{"formula": "cadmium diarsenide", "sg": "Pna2_1", "xc": "r²SCAN+rVV10", "volume [Å³ per atom]": 27.1}
{"formula": "scheelite-type strontium molybdate", "sg": "I4_1/a", "xc": "r²SCAN", "energy of formation [eV per atom]": -2.78, "expt.": "formation enthalpy = -2.673 eV/atom (298 K)"}
{"formula": "strontium orthoborate", "sg": "C2/m", "xc": "r²SCAN", "net moment [μB per atom]": 0.00}
{"formula": "Na2HgSiTe4", "sg": "C2", "xc": "HSE", "computed least direct gap [eV]": 2.15, "computed band gap with spin-orbit coupling [eV]": 1.90}
{"formula": "Mg2Fe2ZrTi(PO4)6", "sg": "R3", "xc": "r²SCAN+U", "energy of formation [eV per atom]": -2.70}
{"formula": "Ca2ZnP2", "sg": "Cmc2_1", "xc": "r²SCAN", "density [g/cm³]": 3.14, "energy above competing phases [meV/atom]": -65, "cohesive energy [eV/atom]": 3.65}
{"formula": "La17YSc6O36", "sg": "P1", "xc": "HSE", "computed band gap [eV]": 5.63}
{"formula": "ScNbSi", "sg": "P4/nmm", "case": "(001) surface", "xc": "r²SCAN", "surface energy [J/m²]": 1.17}
{"formula": "ZrCr2Al20", "sg": "Fd-3m", "xc": "r²SCAN", "density [g/cm³]": 3.38, "energy above competing phases [meV/atom]": 54, "cohesive energy [eV/atom]": 3.78, "states at Fermi level [per eV per atom]": 0.36}
{"formula": "wurtz-stannite Cu2CdSiSe4", "xc": "r²SCAN+rVV10", "shear modulus [GPa]": 25, "Young's modulus [GPa]": 68}
{"formula": "Ca8Ge7MoO24", "sg": "P-1", "xc": "r²SCANh", "remark": "the magnetic order is undecided", "largest atomic moment [μB]": 1.03, "magnetisation [T]": 0.06, "lead of parallel spins over the best other order [meV per magnetic atom]": 0.0}
{"formula": "SrCaSn", "sg": "Pnma", "case": "(201) surface", "xc": "r²SCAN+rVV10", "surface energy [J/m²]": 0.83}
{"formula": "Ga2Se5", "sg": "Cc", "xc": "optB86b-vdW", "density [g/cm³]": 5.04, "energy above competing phases [meV/atom]": 14}
{"formula": "Ca8NbMo15O32", "sg": "C2/m", "xc": "r²SCAN+U", "energy of formation [eV per atom]": -2.36}
{"formula": "Sc3SiTe2", "sg": "P-3m1", "case": "(01-12) surface", "xc": "r²SCAN", "remark": "on (01−12), N next to Sc, H to Sc and Si", "barrier to splitting adsorbed NH3 in r2SCAN [eV]": 1.07, "transition-state energy for splitting NH3 in r2SCAN [eV]": -0.037, "energy of NH3's fragments side by side in r2SCAN [eV]": -0.57}
{"formula": "HfMoSi", "sg": "Pnma", "case": "(101) surface", "xc": "RPBE", "remark": "on (101), nearest to Mo", "barrier to splitting gaseous N2 in RPBE [eV]": 0.08}